transition-state theory on HSE06-D3(BJ)//r2SCAN+rVV10 run on a-HfO2 (6.7 OH/nm²), reaction O-H* + Hf(NMe2)4 → O-Hf(NMe2)3* + HNMe2 (Hf(NMe2)4 = tetrakis(dimethylamido)hafnium) at a full inhibitor layer of imidazole (bound by imidazole + OH* → C3H3N2* + H2O; 3.3 per nm²), 1.19 nm² cell, gas at 10 Pa (remark: not checked against measurements; one patch of a glass that a learned potential made; with estimated vibrations) finished: log10 of the back-reaction rate constant in s⁻¹ at 250 °C = 12.1, log10 of the reactive sticking coefficient at 250 °C = 0.0
transition-state theory on r2SCAN+rVV10 run on clean W(110), reaction C2H5S* → C2H5* + S* at a full inhibitor layer of diethyl disulfide (bound by Et2S2 → 2 C2H5S*; 2.7 per nm²), 1.48 nm² cell (remark: this method missed its lab check on layers' densities and losses; the products may lie far above their lowest places; with estimated vibrations) finished: log10 of the back-reaction rate constant in s⁻¹ at 250 °C = 2.9
transition-state theory on rev-vdW-DF2//r2SCAN+rVV10 run on clean Cu(111), reaction Ru(EtCp)2 → C14H17Ru* + H* (by C-H scission; Ru(EtCp)2 = bis(ethylcyclopentadienyl)ruthenium) at a full inhibitor layer of butylsilane (bound by SiH3(nBu) → SiC4H11* + ½ H2; 6.1 per nm²), less one molecule per cell,, 1.48 nm² cell, gas at 10 Pa (remark: not checked against measurements; a product has no bond to the surface, and might desorb; an unconfirmed saddle; with estimated vibrations) finished: log10 of the back-reaction rate constant in s⁻¹ at 250 °C = 4.6
transition-state theory on r2SCAN+rVV10 run on bare c-TaN(100) (distorted), reaction Ta(NMe2)5 → Ta(NMe2)4* + NMe2* (Ta(NMe2)5 = pentakis(dimethylamido)tantalum) at a full inhibitor layer of aniline (bound by aniline → C6H6N* + ½ H2; 3.9 per nm²), less one molecule per cell,, 1.54 nm² cell, gas at 10 Pa (remark: not checked against measurements; a product has no bond to the surface, and might desorb; from a constrained structure, not a true saddle; its electronic state is in doubt; the ideal slab's distortion is peculiar to this cell; with estimated vibrations) finished: log10 of the back-reaction rate constant in s⁻¹ at 250 °C = -2.1
transition-state theory on r2SCAN+rVV10 run on bare TiN(100), reaction [C3H3N2]* + Ru(tmm)(CO)3 → [C3H3N2]Ru(tmm)(CO)2* + CO (Ru(tmm)(CO)3 = tricarbonyl(trimethylenemethane)ruthenium) at a full inhibitor layer of imidazole (bound by imidazole → C3H3N2* + ½ H2; 3.9 per nm²), 1.78 nm² cell, gas at 10 Pa (remark: not checked against measurements; a higher saddle may lie on the way; from a constrained structure, not a true saddle; its electronic state is in doubt; other bonds change too; the top may be a constrained point on the way into the layer; with estimated vibrations) finished: log10 of the back-reaction rate constant in s⁻¹ at 250 °C = 4.8, log10 of the reactive sticking coefficient at 250 °C = -15.8
transition-state theory on rev-vdW-DF2//r2SCAN+rVV10 run on OH- and H-passivated Si(100)-(2×1) with one of each on every dimer and the OH groups lined up on a single side of the row, reaction Si-H* + MoCl5 → Si-Cl* + MoHCl4 at a full inhibitor layer of (dimethylamino)trimethylsilane (bound by SiMe3(NMe2) + H* → SiC3H9* + C2H7N; 3.4 per nm²), less one molecule per cell,, 1.18 nm² cell, gas at 10 Pa (remark: not checked against measurements; an unconfirmed saddle; with estimated vibrations) finished: log10 of the back-reaction rate constant in s⁻¹ at 400 °C = 4.4, log10 of the reactive sticking coefficient at 400 °C = -8.1
transition-state theory on rev-vdW-DF2//r2SCAN+rVV10 run on amorphous WO3 with an OH density of 4.1 nm⁻², as a model of native W oxide, reaction O-H* + MoO2Cl2 → O-MoO2Cl* + HCl at a full inhibitor layer of trimethoxy(propyl)silane (bound by Si(nPr)(OMe)3 + H* → SiC5H13O2* + CH4O; 2.0 per nm²), 1.46 nm² cell, gas at 10 Pa (remark: not checked against measurements; a product has no bond to the surface, and might desorb; a surface atom is drawn up, over an unknown barrier; from a constrained structure, not a true saddle; one patch of a glass that a learned potential made; with estimated vibrations) finished: log10 of the back-reaction rate constant in s⁻¹ at 400 °C = 9.7
transition-state theory on r2SCAN+rVV10 run on clean Mo(110), reaction C12H28NSi* → CH2* + C11H26NSi* at a full inhibitor layer of (dimethylamino)dimethyl(octyl)silane (bound by SiMe2(nOct)(NMe2) → SiC12H28N* + ½ H2; 2.6 per nm²), 1.54 nm² cell (remark: this method missed its lab check on layers' densities and losses; an unconfirmed saddle; the products may lie far above their lowest places; with estimated vibrations) finished: log10 of the back-reaction rate constant in s⁻¹ at 250 °C = 6.7
transition-state theory on rev-vdW-DF2//r2SCAN+rVV10 run on bare C54-TiSi2(001), reaction C6H6N* + H2 → aniline + H* at a full inhibitor layer of aniline (bound by aniline → C6H6N* + H*; 4.5 per nm²), 1.57 nm² cell, gas at 10 Pa (remark: r2SCAN+rVV10 missed its lab check on layers' densities and losses; other bonds change too; the slab has a lower form) finished: log10 of the back-reaction rate constant in s⁻¹ at 250 °C = 4.1, E_a,des of the gaseous product at 250 °C (Arrhenius) = 1.50 eV, log10 k in s⁻¹ for the product desorption step at 250 °C = 3.6
transition-state theory on r2SCAN+rVV10 run on bare Ru(0001), reaction C7H15F3NSi* → CH2* + C6H13F3NSi* at a full inhibitor layer of (dimethylamino)dimethyl(3,3,3-trifluoropropyl)silane (bound by SiMe2(C2H4CF3)(NMe2) → SiC7H15NF3* + ½ H2; 1.9 per nm²), 1.57 nm² cell (remark: this method missed its lab check on layers' densities and losses; the products may lie far above their lowest places; with estimated vibrations) finished: log10 of the back-reaction rate constant in s⁻¹ at 250 °C = 7.4
transition-state theory on r2SCAN+rVV10 run on wurtzite-structure (B4) CoO(0001) with 5.7 bridging OH per nm², standing in for the native oxide of cobalt, reaction O-H* + Hf(NMe2)4 → O-Hf(NMe2)3* + HNMe2 (Hf(NMe2)4 = tetrakis(dimethylamido)hafnium) at a full inhibitor layer of butylphosphonic acid (bound by BuPO3H2 → PC4H10O3* + H*; 2.8 per nm²), less one molecule per cell,, 1.40 nm² cell, gas at 10 Pa (remark: not checked against measurements; a product has no bond to the surface, and might desorb; from a constrained structure, not a true saddle; the true top may be higher; with estimated vibrations) finished: log10 of the back-reaction rate constant in s⁻¹ at 250 °C = 4.1
transition-state theory on HSE06-D3(BJ)//r2SCAN+rVV10 run on a-Al2O3 (7.2 OH/nm²), reaction [C6H5FN]* + MoCl5 → Cl* + [C6H5FN]MoCl4 at a full inhibitor layer of FC6H4NH2 (bound by FC6H4NH2 + OH* → C6H5NF* + H2O; 3.6 per nm²), 1.11 nm² cell, gas at 10 Pa (remark: not checked against measurements; from a constrained structure, not a true saddle; in the adsorbed product the ligand only bridges to the surface; one patch of a glass that a learned potential made; the constraint may raise the top; the slab has a lower form; with estimated vibrations) finished: log10 of the back-reaction rate constant in s⁻¹ at 400 °C = 12.7
transition-state theory on optB88-vdW//r2SCAN+rVV10 run on clean Ta(110), reaction Ru(EtCp)2 → C14H17Ru* + H* (by C-H scission; Ru(EtCp)2 = bis(ethylcyclopentadienyl)ruthenium), 1.23 nm² cell, gas at 10 Pa (remark: r2SCAN+rVV10 missed its lab check on sticking probabilities; with estimated vibrations) finished: log10 of the back-reaction rate constant in s⁻¹ at 250 °C = 3.2, log10 of the reactive sticking coefficient at 250 °C = 0.0